Calculated properties

According to r²SCAN, Y-doped layered hexagonal AlN (8.33% of cation sites, layers held flat) (epitaxially strained to the (0001) plane of the wurtzite phase at -1% biaxial strain, single Al₄₄Y₄N₄₈ SQS) (remark: not checked against measurements) has an energy relative to the wurtzite film of 486.8 meV per formula unit.

According to HSE06//r²SCAN+rVV10, initially clean rutile TiO₂(110) with 5.2 adsorbed HBr molecules per nm² (lateral cell area of 1.15 nm²) (remark: a rebuilt layer, which a real surface needn't reach; sensitive to the slab's thickness) has a shift of the vacuum level from the unmodified surface (against the potential deep in the slab) of 0.62 eV.

At the RPBE//rev-vdW-DF2 level, the reaction SiIOC(CH₃)(CHC(CH₃)(O))* → SiOC(CH₃)(CHC(CH₃)(O))* + I* on Ni/Si-terminated NiSi(010) (axes b < a < c) (remark: the saddle has no imaginary mode on a rigid slab) shows an activation barrier from the adsorbed reactant of 0.77 eV.

At the HSE06 ΔSCF on r²SCAN+rVV10 geometries level, an O atom (bonded to Ru, and to La of the surface; one of 3 alike) of intact adsorbed RuO4 on clean hexagonal La₂O₃(0001) (θ = 0.83 nm⁻²) (remark: its lab check passed, but had no case like this; the substrate's O line converged slowly; a little less sure, as it converged slowly) shows a core-level O 1s binding-energy shift (relative to the substrate's own line) of 2.36 eV.

According to r²SCAN, the zinc oxide ZnO in P6₃mc, #186 (B4 structure, uniaxial strain ε_zz with z ⊥ (0001), ε_xx = ε_yy = 0) has a distance between the Zn-O neighbours that the load stretches most (at 0% tensile strain) of 1.982 Å, a distance between the Zn-O neighbours that the load stretches most (at 1.2% tensile strain) of 1.989 Å, a distance between the Zn-O neighbours that the load stretches most (at 3% tensile strain) of 2.005 Å, a distance between the Zn-O neighbours that the load stretches most (at 6% tensile strain) of 2.036 Å, a distance between the Zn-O neighbours that the load stretches most (at 9% tensile strain) of 2.075 Å and a distance between the Zn-O neighbours that the load stretches most (at 12% tensile strain) of 2.150 Å.

According to harmonic transition-state theory on rev-vdW-DF2, SiH₃CH₃(ads) → CH₃(ads) + SiH₃(ads) on Si-terminated WSi₂(112) (tetragonal phase) precovered with 18.5×10¹⁴ W atoms/cm² (simulation cell of 1.24 nm² in the surface plane) (remark: this method missed its lab check on clean surfaces' barriers; an adsorbed state may be short-lived; the layer is metastable; only an estimate, as no saddle converged; further bonds break past the saddle) has a log10 of the backward rate constant in s⁻¹ (300 °C, per site at unit coverages) of 4.1.

According to harmonic transition-state theory on r²SCAN+rVV10//rev-vdW-DF2, *CH₃CCHC(CH₃)O → *CH₃CCHCCH₃ + *O on NiAl(100) (Al-terminated) (remark: the same calculation in rev-vdW-DF2 missed its lab check on barriers; a lower path, on which other bonds change too, may exist) has a log10 of the forward rate constant in s⁻¹ (200 °C) of 8.2, a log10 of the forward rate constant in s⁻¹ (300 °C) of 9.0, a log10 of the forward rate constant in s⁻¹ (400 °C) of 9.6 and a log10 of the backward rate constant in s⁻¹ (300 °C, per site at unit coverages) of -3.3.

According to HSE06 on r²SCAN geometries, an O atom (bonded to 2 In and 1 Zn; to 3 In and 1 Zn without the defect; 2.66 Å from the defect) at an O vacancy (charge +2; the missing O was bonded to 1 In, 1 Ga and 2 Zn; nearest metals Ga at 2.1 Å, Zn at 2.4 Å, In at 2.6 Å, Zn at 2.8 Å and In at 3.1 Å) in amorphous indium gallium zinc oxide with an atomic ratio of In:Ga:Zn = 2:1:2 (remark: such values missed their lab check; a learned potential made the glass; includes a lasting rearrangement of the glass) has a quadrupole coupling C_Q of ¹⁷O of 4.39 MHz.

At the PW6B95-D3(BJ)//ωB97X-D3(BJ) level, an intermediate in the gas-phase oxidative addition of SiHCl₃ to RhCl(CO) to give RhH(SiCl₃)Cl(CO) (spin triplet, original bonds retained alongside the new ones) (remark: not checked against measurements) shows an enthalpy at 298 K relative to the separated reactants of -36.6 kJ/mol.

According to PBE0-D3(BJ)//ωB97X-D3(BJ), the AlH(CH₂)(CH₃)···OH complex in the exit channel of the gas-phase abstraction reaction between AlH(CH₃)₂ and atomic oxygen (triplet state) (remark: not checked against measurements) has an enthalpy at 298 K relative to the separated reactants of -231.5 kJ/mol.

According to r²SCAN, a nearest-neighbor As_Ga–S_As pair in gallium arsenide GaAs (charge state +1) (remark: such values missed their lab check; one k-point can split like atoms by about 0.3 eV) has an initial-state As 3d binding-energy shift from the perfect crystal (one atom 1.5 Å from the defect's centre) of 1.20 eV, an initial-state As 3d binding-energy shift from the perfect crystal (mean over 3 atoms 3.4 Å from the defect's centre) of 0.62 eV and an initial-state As 3d binding-energy shift from the perfect crystal (mean over 3 atoms 4.9 Å from the defect's centre) of 0.15 eV.

At the B3LYP-D4/C-PCM level, the third TS of HF₂⁻-induced Si–N bond scission in aqueous Si(OH)₃-NH₂ (a molecular model of silicon nitride) (no further explicit waters, etchant at 1 mol/L, associative path; at this point: Si-N breaks) shows a Si-N distance (bond to the leaving group) of 2.484 Å and a magnitude of the imaginary frequency of 116 cm-1.

At the r²SCAN level, a Ga atom (bonded to 5 O; 3.34 Å from the defect) at an O vacancy holding two H (charge +2; as one H on metal and a hydroxyl; the missing O was bonded to 3 Ga; nearest metals Ga at 1.8 Å, Ga at 2.1 Å, Ga at 2.1 Å, Ga at 3.1 Å and Ga at 3.6 Å) in amorphous In-Ga-O with In:Ga = 1:5 (remark: not checked against measurements; a learned potential made the glass; without the cell's charged background, about 0.2 eV higher per unit of positive charge; with the core hole its sign may differ) shows an initial-state Ga 1s binding-energy shift (relative to its element's mean in the defect-free film) of -0.03 eV and an initial-state Ga 1s binding-energy shift (relative to the same atom without the defect) of 0.00 eV.

According to r²SCAN, a Si vacancy plus 4 H atoms near the interface of Si₂N₂O on an Si(001) substrate (at a depth of 3.5 Å in the Si from interface 1) (remark: one site in one model; a nearby site is lower; a lower state of another sort isn't counted; a broken-symmetry spin state; not checked against measurements) has a binding energy (positive if bound) relative to 4 separate atoms of interstitial H 8.4 Å into the Si (Fermi level at the CBM of Si) of 9.22 eV.

According to r²SCAN, hcp Ru (112̄3)[11̄00] symmetric tilt grain boundary containing Nb (1 solute atom per 0.83 nm²) (remark: only its sign was checked against measurements; the host has moments that may be an artifact) has a Rice-Wang change in the work of separation per solute atom (negative if embrittling) (solute at its most stable site on either fracture surface) of 0.24 eV and a change in the work of separation per area (solute at its most stable site on either fracture surface) of 0.05 J/m².

At the r²SCAN+rVV10 level, the etch step (*GeCl)(*Si)2SiCl + HCl(g) → (*GeCl)(*Si)SiCl2 + *SiH (HCl breaking the Si-Si back bond) on Si0.5Ge0.5(100)-(2×1), with one Cl on each dimer atom (at the Si that starts bonded to Cl at 2.05, Si at 2.34, Si at 2.36 and Ge at 2.47 Å, whose 2.36 Å bond breaks, 1.22 nm² cell) (remark: one random arrangement of the alloy) shows a zero-point correction to the activation barrier (from the adsorbed state) of -0.06 eV, a zero-point correction to the transition-state energy (relative to the separated reactants) of -0.03 eV, a zero-point correction to the adsorption energy before reaction of 0.02 eV and a zero-point correction to the reaction energy (from the separated reactants to the product) of 0.06 eV.

According to rev-vdW-DF2//r²SCAN+rVV10, a rearranged form of bare C54-TiSi2(001), after adsorbing 3.8 S per nm² (1.57 nm² cell) (remark: a rebuilt layer, which a real surface needn't reach) has a work function of 4.41 eV and a change in work function from the unmodified surface of -0.18 eV.

At the harmonic transition-state theory on optB88-vdW//rev-vdW-DF2 level, SiH₃N(CH₃)₂* dissociation into SiH₂N(CH₃)₂* + H* on ScSi(010) (Sc/Si termination, c < a < b setting) (remark: the same calculation in rev-vdW-DF2 missed its lab check on barriers; no saddle, as the path falls straight to the products) shows a log10 of the forward rate constant in s⁻¹ (200 °C) of 13.0, a log10 of the forward rate constant in s⁻¹ (300 °C) of 13.1, a log10 of the forward rate constant in s⁻¹ (400 °C) of 13.1, a log10 of the backward rate constant in s⁻¹ (300 °C, per site at unit coverages) of 9.4 and a log10 of the reaction probability per collision from the gas (300 °C) of 0.0.

At the HSE06 level, the point defect Ge_Sb in Al₂SbAs in P4̄m2, #115 (ordered alloy) (remark: not converged with the cell's size; not checked against measurements) shows an emission width at 300 K (electron capture at charge 0) of 0.30 eV.

At the RPBE//rev-vdW-DF2 level, the Rh(hfac)(CO)₂* → Rh(CF₃C(O)CC(CF₃)O)(CO)₂* + H* step on a rhodium(111) surface precovered with 11.4 aluminum atoms per nm² (1.57 nm² cell, hfac: hexafluoroacetylacetonate) (remark: the surface itself rearranges; it may split as it lands; the layer has a lower arrangement that the search missed; the layer rearranges into a higher form than its reference, and a lower one may exist; the search may have missed a lower arrangement of the layer) shows an activation barrier from the adsorbed reactant of 2.45 eV.

According to PBEsol (partly with r²SCAN force constants) + T-matrix and Boltzmann transport, the point defect Coᵢ in 4H-SiC in P6₃mc, #186 (4H, q = +1, S = 2/2, phonon–free-carrier scattering neglected, n_d = 1×10²⁰ cm⁻³, isotropic average) (remark: the same calculation in r2SCAN missed its lab check on dopants that give free carriers; the defect's scattering is probably a little low; leaves out scattering by the defect's spin or reorientation) has a lattice thermal conductivity at 300 K (with only the defect's force-constant change, as if it had no mass) of 325 W/(m K).

At the TASK level, O vacancy with 2 added F atoms near the monoclinic HfO₂(001)/amorphous SiO₂ interface (at a depth of 1.5 Å in monoclinic HfO₂ from interface 1) (remark: one site in one model; shallow levels aren't counted) shows a stable charge with the Fermi level at the VBM of monoclinic HfO2 of 0.00 e and a stable charge with the Fermi level at the CBM of monoclinic HfO2 of -1 e.

According to r²SCAN+rVV10, Ge(111), with one H on each top Ge atom, after replacing 7.2 H per nm² by F (1.25 nm² cell) (remark: from a provisional projection) has a mean F-Ge ICOHP (added F bonded to 1 Ge) of -7.09 eV and a mean F-Ge bond order ICOBI (added F bonded to 1 Ge) of 0.70.

According to DD-r²SCAN, the point defect P_O in rutile SnO₂ (net magnetization 0 μB (q = +7), 1 μB (q = +6), metastable geometry for q = +6) (remark: it has rearranged away from the named sites; one charge is never the lowest (negative U); an unsure charge correction; from an extrapolated curve; such values missed their lab check) has a relaxation energy (charge +6, from the geometry of charge +7) of 0.82 eV and a Huang Rhys factor (charge +6, from the geometry of charge +7) of 30.

At the CCSD(T)//ωB97X-D3(BJ) level, the gas-phase dissociative electron attachment e⁻ + Si(tBu)Cl3 → Si(tBu)Cl2⁻ + Cl (remark: not checked against measurements) shows a thermochemical threshold energy at 0 K of 2.51 eV.

According to transition-state theory with Eckart tunneling on CCSD(T)//ωB97X-D3(BJ) (ωB97X-V for some structures), the gas-phase formation of Ni(SiHCl₂)Cl and HCl from NiCl₂ and SiH₂Cl₂ by silylation (remark: not checked against measurements; a large T1 diagnostic; needs a change of spin, so may be far slower; another path, which needs no crossing of spins, may set the rate; its basis overbinds saddles with such heavy atoms, so the barrier is probably too low) has a log10 of the rate constant in cm³ molecule⁻¹ s⁻¹ (100 °C, singlet path, high-pressure limit) of -18.0, a log10 of the rate constant in cm³ molecule⁻¹ s⁻¹ (200 °C, singlet path, high-pressure limit) of -16.6, a log10 of the rate constant in cm³ molecule⁻¹ s⁻¹ (300 °C, singlet path, high-pressure limit) of -15.9 and a log10 of the rate constant in cm³ molecule⁻¹ s⁻¹ (400 °C, singlet path, high-pressure limit) of -15.4.

At the r²SCAN+rVV10 level, a single Ni adatom on Ni(111) under 3% of biaxial tension (remark: not checked against measurements) shows a hopping diffusion barrier in the easiest direction of 0.089 eV.

According to transition-state theory with Eckart tunneling on CCSD(T)//ωB97X-D3(BJ), the gas-phase ligand exchange MoOCl4 + GeH4 → MoH(O)Cl3 + GeH3Cl (remark: not checked against measurements; its basis overbinds saddles with such heavy atoms, so the barrier is probably too low) has a log10 of the rate constant in cm³ molecule⁻¹ s⁻¹ (100 °C, high-pressure limit) of -25.4, a log10 of the rate constant in cm³ molecule⁻¹ s⁻¹ (200 °C, high-pressure limit) of -22.8, a log10 of the rate constant in cm³ molecule⁻¹ s⁻¹ (300 °C, high-pressure limit) of -21.1 and a log10 of the rate constant in cm³ molecule⁻¹ s⁻¹ (400 °C, high-pressure limit) of -19.9.

According to binary-encounter-Bethe (BEB) theory on Hartree-Fock orbitals with an ωB97M-V threshold, gaseous SiH2(OtBu) (name: (tert-butoxo)dihydridosilicon) (remark: this method missed its lab check) has a peak total electron-impact ionization cross section of 15.5 Å².

According to optB88-vdW//rev-vdW-DF2, the reaction HfCpNCl* → HfCpCl* + N* on Hf/N-terminated HfN(100) (remark: the same calculation in rev-vdW-DF2 missed its lab check) has an activation barrier from the adsorbed reactant of 2.57 eV.

According to PBE0-D3(BJ)//ωB97X-D3(BJ), the post-reaction complex of the gas-phase protolysis RuHCl₃ + H₂ → RuH₂Cl₂ + HCl (singlet state) (remark: not checked against measurements; a ground state's spin is unsure) has an enthalpy at 298 K relative to the separated reactants of 14.8 kJ/mol.

According to ωB97M-V/SMD//B3LYP-D4, Si–N bond cleavage in Si(NHSiH₃)(NH₂)₂-NH₂ (a silicon nitride cluster model) by OH⁻ with N(CH₃)₄⁺ in aqueous solution (with 3 extra water molecules treated explicitly, 1 mol L⁻¹ preassembled etchant, via an associative pathway) (remark: this method missed its lab check) has an electronic energy of the reactant complex relative to the separated reactants of -42.3 kJ/mol, an electronic energy of the first transition state relative to the separated reactants (Si-O forms) of -0.3 kJ/mol, an electronic energy of the first intermediate relative to the separated reactants (adduct) of -42.7 kJ/mol, an electronic energy of the second transition state relative to the separated reactants (H transfer) of -38.8 kJ/mol, an electronic energy of the second intermediate relative to the separated reactants (adduct) of -65.2 kJ/mol and an electronic energy of the third intermediate relative to the separated reactants (adduct) of -60.4 kJ/mol.